rSCAN predicts that CsTlMg2Cl6 [P-6m2] (remark: doubtful: it includes the strain energy of another functional's geometry) has an excess enthalpy over a mechanical mixture of P63/mmc CsMgCl3 and P63/mmc TlMgCl3 of 4.705 meV atom⁻¹.